| crystal | space group | system | method | remark | result |
|---|---|---|---|---|---|
| gaseous Ru(dmae)⁺ | - | triplet, cation of: (2-dimethylaminoethoxo)ruthenium | ωB97X-D3(BJ) | - | zero-point energy 4.004 eV |
| beta-Si3N4 | No. 176 | C_N-B_Si pair, charge +1, spin 1/2, on the N site with 3 Si at a mean 1.73 Å, about C1 symmetry, nucleus: Si with 4 N at 1.71 to 1.91 Å, 2.81 Å from the atom with the most spin | DD-PBE0 on HSE06 geometries | the isotropic part lacks core polarization | isotropic ²⁹Si hyperfine coupling a -55.7 MHz; axial ²⁹Si hyperfine coupling b (A∥ = a + 2b) -3.82 MHz |
| SiH2N(CH3)2* fragmentation step giving N(CH3)2* + SiH2* on an Mo(110) slab | - | - | RPBE//rev-vdW-DF2 | - | activation barrier from the adsorbed reactant 0.39 eV |
| CH2CHCHCH2 adsorbed on Ru(0001) | - | - | r²SCAN+rVV10//rev-vdW-DF2 | the same calculation in rev-vdW-DF2 missed its lab check on binding energies | harmonic free energy of adsorption at 10 Pa (200 °C) -1.60 eV; harmonic free energy of adsorption at 10 Pa (300 °C) -1.32 eV; harmonic free energy of adsorption at 10 Pa (400 °C) -1.04 eV |
| InGaZnO4 (amorphous, low density, 5.24 g/cm³) | - | O atom (bonded to 2 In and 1 Zn; 3.93 Å from the defect) at interstitial H (charge -1; as H on metal; nearest metals Ga at 1.6 Å, Zn at 2.4 Å, Zn at 2.4 Å, Zn at 2.8 Å and In at 3.0 Å) | r2SCAN | such values missed their lab check; a learned potential made the glass; usually not the lowest form at this charge | quadrupole coupling C_Q of ¹⁷O 5.58 MHz; field-gradient asymmetry η 0.56 |
| Zn/Ta co-substituted wurtzite GaN with cation-site fractions of 16.7% Zn and 8.33% Ta | - | stress-free, one quasi-random Ga36Zn8Ta4N48 cell, single domain | r²SCAN+rVV10 | - | clamped-ion piezoelectric constant e33 -0.93 C/m²; internal-strain part of the piezoelectric constant e33 1.84 C/m²; clamped-ion elastic constant C33 440 GPa |
| amorphous mixed oxide of indium, gallium and zinc in the atomic proportions 1:1:4 | - | O atom (bonded to 1 Ga and 2 Zn; 2.96 Å from the defect) at an O vacancy (charge +2; the missing O was bonded to 1 In and 3 Zn; nearest metals Zn at 2.4 Å, Zn at 2.4 Å, Zn at 2.4 Å, In at 2.6 Å and Zn at 3.1 Å) | r2SCAN | such values missed their lab check; a learned potential made the glass; includes a lasting rearrangement of the glass | quadrupole coupling C_Q of ¹⁷O 3.50 MHz; field-gradient asymmetry η 0.49 |
| decomposition of surface-bound NCCN to 2 surface-bound CN fragments on the Ir(211) facet | - | - | rev-vdW-DF2 | not checked against measurements | reaction energy (each species adsorbed separately) -1.45 eV |
| reaction Rh(CH2CHCH2)3(g) + 9/2 N2H4(g) → Rh(s) + 9 HCN(g) + 12 H2(g) | - | - | CCSD(T) with measured sublimation enthalpies | - | reaction enthalpy at 298 K 5.17 eV |
| gas-phase dissociative ionization e⁻ + ZrCpCl2 → ZrCl2⁺ + Cp + 2 e⁻ | - | - | B2GP-PLYP-D3(BJ)//ωB97X-D3(BJ) | not checked against measurements | thermochemical threshold energy at 0 K 12.17 eV |
| reaction TiCpCl3* + SiCl3* → TiCpCl2* + SiCl4* on Si-terminated TiSi(210) (axes b < c < a) | - | - | RPBE//rev-vdW-DF2 | - | activation barrier from the separately adsorbed reactants 1.04 eV |
| the gas-phase oxidative addition Rh(acac) + NH3 → RhH(acac)(NH2) | - | acac: acetylacetonate | transition-state theory with Eckart tunneling on ωB97M-V//ωB97X-D3(BJ) | this method missed its lab check on rates; a ground state's spin is unsure; needs a change of spin, so may be far slower; may be far slower at low pressure | log10 of the reaction probability per collision (100 °C, singlet path, high-pressure limit) -5.8; log10 of the reaction probability per collision (200 °C, singlet path, high-pressure limit) -5.6; log10 of the reaction probability per collision (300 °C, singlet path, high-pressure limit) -5.5; log10 of the reaction probability per collision (400 °C, singlet path, high-pressure limit) -5.3 |
| Ce:HfO2 in the non-polar Pbcn phase, 6.25% Ce on cation sites | - | clamped to the polar phase's (111) plane at +1% biaxial strain, in its own lowest orientation, one quasi-random Hf30Ce2O64 cell | r²SCAN+rVV10 | - | volume per cation site 35.76 Å³; mean in-plane stress (positive if tensile) 1.1 GPa |
| ordered In0.125Al0.875N | No. 8 | point defect Gd_In, an ordered alloy | r2SCAN | - | distance from the Gd atom to its nearest neighbour, N (charge +1) 2.15 Å; displacement of the Gd atom from the lattice site (charge +1) 0.16 Å; distance from the Gd atom to its nearest neighbour, N (charge 0) 2.16 Å; displacement of the Gd atom from the lattice site (charge 0) 0.03 Å |
| substitutional F at the O site in a-InGaZnO with In:Ga:Zn = 5:1:3 | - | at an O site originally bonded to Zn at 2.06 Å, In at 2.09 Å, In at 2.12 Å, In at 2.46 Å, Fermi level at the conduction band minimum, against ½F2 and ½O2 | HISS | a learned potential made the glass; not checked against measurements; one site in one model | formation energy (charge +1) -1.20 eV; formation energy (charge -1) 0.29 eV |
| isolated neutral Br–Sn atom pair | - | lowest electronic state found, spin-unrestricted | scalar-relativistic ωB97M-V | unlike r2SCAN's | net number of unpaired spins (0.3 Å apart) 1; net number of unpaired spins (0.7 Å apart) 1 |
| interstitial H near the Si(001)/Si4O5N2 interface | - | 8.2 Å into the Si from interface 2, bonded to 2 Si at charge +1, bonded to 1 Si at charge -1 | HSE06 | one site in one model | net spin moment (charge state -1) 0.00 μB; length of the H atom's shortest bond, to Si (charge state -1) 1.674 Å; intrinsic atomic orbital (IAO) charge of the H atom (charge state -1) -0.24 e |
| bare β-Ga2O3 (010) surface | - | O atom (in C5HF6O2; bonded to C; accepting an H bond from O) of reacted hexafluoroacetylacetone (enol) (split into C5HF6O2 (on Ga and O) and H (on O)), coverage 0.73 per nm² | PBEsol ΔSCF on r²SCAN+rVV10 geometries | not checked against measurements; the surface is metastable, as it has a lower form; other products may be lower | core-level O 1s binding-energy shift (relative to O bonded to C in gaseous Hhfac) -1.36 eV |
| (CH3)3CN adlayer on the Al-terminated Al3Ta(110) surface | - | 1.86 nm² cell | rev-vdW-DF2 | not checked against measurements | mean formation energy per adsorbate (0.5 per nm², against CH4(g), NH3(g) and H2(g)) 1.54 eV; mean formation energy per adsorbate (1.1 per nm², against CH4(g), NH3(g) and H2(g)) 1.51 eV; mean formation energy per adsorbate (1.6 per nm², against CH4(g), NH3(g) and H2(g)) 1.59 eV; mean formation energy per adsorbate (2.2 per nm², against CH4(g), NH3(g) and H2(g)) 1.63 eV; mean formation energy per adsorbate (2.7 per nm², against CH4(g), NH3(g) and H2(g)) 1.70 eV; mean formation energy per adsorbate (3.2 per nm², against CH4(g), NH3(g) and H2(g)) 1.85 eV |
| zinc-blende GaAs | F-43m | Ti on Ga's site, charge +1 | r2SCAN | - | on-site force constant of Ti (in any direction) 12.3 eV/Å² |
| Al0.75Sc0.25N with 8.33% cation-site La doping in the layered-hexagonal (h-BN-type) phase, layers held planar | - | clamped to the wurtzite phase's (0001) plane at +2% biaxial strain, one quasi-random Al32Sc12La4N48 cell | LDA | not checked against measurements | energy relative to the wurtzite film 184.2 meV per formula unit |
| MgO | No. 225 | in shear on (111) along [11-2], other stresses relaxed | r2SCAN | not checked against measurements; in r2SCAN an instability sets in before the peak | engineering shear strain at the peak stress 38.5 % |
| indium zinc oxide (amorphous, 1 In per 1 Zn) | - | Zn atom (neighbours O at 1.93, 1.96, 2.00 and 2.01 Å; nearest metal Zn at 2.79 Å; 2.26 Å from the defect) at an O vacancy (charge +2; the missing O was bonded to 1 In and 3 Zn; nearest metals Zn at 2.3 Å, Zn at 2.3 Å, Zn at 2.5 Å, In at 2.5 Å and Zn at 3.0 Å) | LAK ΔSCF on r²SCAN geometries | not checked against measurements; a learned potential made the glass; without the cell's charged background, about 0.2 eV higher per unit of positive charge | core-level Zn 2p binding-energy shift (relative to its element's mean in the defect-free film) 0.31 eV |
| gas-phase reaction BiCl2(OMe) → BiCl2 + OMe | - | - | CCSD(T)//PBE0-D3(BJ) | not checked against measurements | bond dissociation enthalpy at 298 K 260.0 kJ/mol |